Simulation summary

We ran PBEsol, with HSE06's band energies on Y2SeS2 in P-3m1 (carriers: holes) and found that its ρ$_{acoustic}$/ρ$_{total}$ for holes, to the nearest 5% is 0.00 % and its hole density-of-states effective mass (HSE06 bands) is 0.41 m_0.
When WTeSe in P6$_{3}$mc, #186 (carriers: holes) is calculated with PBEsol, with HSE06's band energies, the ρ$_{acoustic}$/ρ$_{total}$ for holes, to the nearest 5% is 40 % and the hole density-of-states effective mass (HSE06 bands) is 0.75 m_0.
We ran PBEsol, with HSE06's band energies on cubic boron arsenide in F$\bar{4}$3m, #216 and found that its ρ$_{acoustic}$/ρ$_{total}$ for holes, to the nearest 5% is 50 %, its τ$_{m}$ (holes) is 480 fs, its hole mobility along the highest-mobility axis (full matrix elements) is 2400 cm²/(V s), its abs(S) at n$_{h}$ = 10¹⁸ cm⁻³ (same model) is 360 μV/K, its hole density-of-states effective mass (HSE06 bands) is 0.56 m_0 and its product of the hole mobility and the 3/2 power of the relative DOS effective mass is 990 cm²/(V s).
We ran PBEsol, with HSE06's band energies on silicon-I and found that its ρ$_{acoustic}$/ρ$_{total}$ for holes, to the nearest 5% is 50 %, its τ$_{m}$ (holes) is 130 fs, its hole mobility along the highest-mobility axis (full matrix elements) is 600 cm²/(V s), its abs(S) at n$_{h}$ = 10¹⁸ cm⁻³ (same model) is 430 μV/K, its hole density-of-states effective mass (HSE06 bands) is 0.86 m_0 and its product of the hole mobility and the 3/2 power of the relative DOS effective mass is 480 cm²/(V s).